Calculated properties

PBE run on GeS, nanosheet finished: electron affinity = 3.3 eV
WC run on Sb2SeTe2, neutral Te-on-Se antisite in a sheet, 35-atom cell (remark: doubtful) finished: electron affinity = 4.6 eV
r2SCAN run on cubic BAs in F-43m, (110) surface, 20.4 Å film finished: electron affinity = 4.7 eV
PBEsol run on HfSSe in R3m, nanosheet, 4 layers (remark: doubtful) finished: electron affinity = 6.3 eV
PBE run on Al₂GaP₃(112̄0) surface in P3m1, 5.8 Å film finished: electron affinity = 5.1 eV
rev-vdW-DF2 run on orthorhombic PdS2 in Pbca, sheet, 1 layer finished: electron affinity = 4.5 eV
SCAN run on anatase-type ZrO₂(001) surface, 10.7 Å film finished: electron affinity = 2.5 eV; vs experiment: ZrO2 (phase not stated): electron affinity 2.4 eV
PBEsol run on BiSb in R3m, (11-20) surface, 8.8 Å film finished: electron affinity = 4.0 eV
revPBE run on AlGa₃P₂As₂(010) surface in Cm, 5.9 Å film finished: electron affinity = 4.9 eV
PBEsol run on Ga₂O₃, (100)-oriented film, about 12 Å thick, with In for the outermost Ga finished: electron affinity = 4.6 eV
PBEsol+D3 run on MgCd2SeTe2 in P3m1, (11-20) surface, 8.9 Å film finished: electron affinity = 3.8 eV
revPBE+D3 run on wurtzite CdS(112̄0) surface in P6₃mc, 8.3 Å film finished: electron affinity = 4.0 eV; vs experiment: CdS (P63mc): electron affinity 4.5 eV (n-type)